DFT results

interstitial H near the interface of Al2O3 on As-terminated In0.5Ga0.5As(001), 1.6 Å inside In₀.₅Ga₀.₅As from interface 2 between its bottom As-terminated (001) surface and Al₂O₃, bound to 1 As in the +1 charge state and 1 As in the -1 state; HISS (remark: one site in one model; a metastable level in HSE06; the same calculation in HSE06 missed its lab check); transition level above valence band of In0.5Ga0.5As (+1/0) 0.75 eV
CaGa (Cmcm), r2SCAN structure, axes a < c < b; HSE06 + Boltzmann transport with a constant mean free path (remark: the same calculation in r2SCAN missed its lab check; the lattice has imaginary phonons at 295 K in one or more functionals; so anisotropic that a polycrystal's value can lie far from the mean); ordinary weak-field Hall coefficient at 295 K (negative if electron-like) (field along a) 17.0 ×10⁻¹⁰ m³/C; ordinary weak-field Hall coefficient at 295 K (negative if electron-like) (field along b) -1.12 ×10⁻¹⁰ m³/C; ordinary weak-field Hall coefficient at 295 K (negative if electron-like) (field along c) -1.50 ×10⁻¹⁰ m³/C; ordinary weak-field Hall coefficient at 295 K (negative if electron-like) (averaged over directions) 4.80 ×10⁻¹⁰ m³/C
V_O–H complex with a single H in low-density a-InGaZnO₄ (density 5.24 g/cm³), mean across sites; HSE06 (relaxed in HSE06) (remark: a learned potential made the glass; not checked against measurements); lowest single-hop barrier (charge +1, from H on metal to a hydroxyl) 1.35 eV; lowest single-hop barrier (charge +1, H moves among the metals) 1.31 eV
B20 RuSi, Zn interstitial; r²SCAN (remark: the spin is unsure; a lower state may be missing); unpaired electrons (charge +2) 0.0; unpaired electrons (charge +1) 1; local moment on the Zn atom (charge +1, in its PAW sphere) 0.00 μB
single Rh adatom on bare wurtzite ZnO(10-10); transition-state theory on r²SCAN+rVV10 (remark: this method missed its lab check on barriers); rate per path of hopping in the second easiest direction (25 °C) 0.0016 s⁻¹; rate per path of hopping in the second easiest direction (100 °C) 1.8 s⁻¹; rate per path of hopping in the second easiest direction (250 °C) 5300 s⁻¹; rate per path of hopping in the second easiest direction (400 °C) 440000 s⁻¹
Si(OH)₃⁻ + F dissociation channel of electron attachment to an isolated SiF(OH)₃ molecule; ωB97M-V//ωB97X-D3(BJ) (remark: not checked against measurements); thermochemical threshold energy at 0 K 5.62 eV
amorphous SiOCN (hydrogen content 11 at.%, cell composition Si₄₀O₄₀N₁₈C₁₀H₁₄), reaction Si-O + H2 → Si-H + H-O of one molecule with one Si-O bond, a single 1.67 Å bond, picked for its low TS energy, between the attacked Si (bound to 3 O, 1 C) and the leaving O (bound to 2 Si, bond angle 158°); r²SCAN on r²SCAN+rVV10 geometries (remark: not checked against measurements; the glass is a bond-switching model); energy of the molecule beside the bond before it reacts (relative to the free gas and the empty glass) -0.03 eV
amorphous SiO₂ surface with 4.1 OH groups per nm², band of the Si-O stretch of OH bonded to Si (mixed with the motion of the slab's own bonds; the lower in wavenumber of 2 such; 2 modes per cell) at the reacting site after the step O-H* + O-HfCl3* → (O)2HfCl2* + HCl (earlier: HfCl4 binds at O-H and loses Cl as HCl), A_cell = 1.5 nm²; r²SCAN+rVV10 (remark: one small patch, and a learned potential made the glass; the product may have lower forms); mean length of the stretching bonds 1.618 Å; Cartesian force constant between the bond's two atoms (along the bond) 28.6 eV/Å²; share of the named motion in the band 55 %
two-atom system of uncharged S and Ar in free space, lowest electronic state obtained, classical binary collision, repulsive part of the potential only, energy in the centre-of-mass frame; scalar-relativistic MP2 (remark: not checked against measurements); momentum-transfer cross section (at 100 eV) 3.35 Å²; momentum-transfer cross section (at 300 eV) 1.93 Å²; momentum-transfer cross section (at 1000 eV) 0.827 Å²
single ruthenium adatom on ruthenium (0001) with gallium on a quarter of the top-layer lattice sites; PBEsol (remark: functionals disagree on its spin; the added element's arrangement is assumed); distance to the nearest Ru atom (at its lowest site) 2.34 Å; height above the clean surface's outermost atom (at its lowest site) 1.42 Å; Bader charge (at its lowest site) -0.06 e; magnitude of its Hirshfeld spin moment (at its lowest site) 0.00 μB
rutile-structured TiO₂ with 2 gadolinium substituted for titanium and 1 missing oxygen atom per 8 formula units, stress-free C2 cell, most stable atomic arrangement found, axes from the ideal rutile unit cell (a ≤ b); LDA (remark: the same calculation in r2SCAN+rVV10 missed its lab check; undoped rutile TiO2 comes out much too soft); soft-mode frequency along a 246 cm-1; soft-mode frequency along b 246 cm-1; soft-mode frequency along c 87 cm-1; soft-mode share of the ionic permittivity along a 0.17; soft-mode share of the ionic permittivity along b 0.17; soft-mode share of the ionic permittivity along c 0.24
Cu/Cu(111), single adatom at an A-type step with alternating Cu and Ta edge atoms; PBEsol (remark: the same calculation in r2SCAN+rVV10 missed its lab check on barriers; the added element's arrangement is assumed); hopping barrier on the upper terrace 0.065 eV; hopping barrier along the step's foot 0.376 eV; barrier for descending the step by a hop, from its upper edge 0.371 eV; Ehrlich-Schwoebel barrier by a hop (descent saddle less terrace saddle) -0.011 eV; barrier for descending the step by exchange, from its upper edge 0.079 eV; Ehrlich-Schwoebel barrier by exchange (descent saddle less terrace saddle) -0.303 eV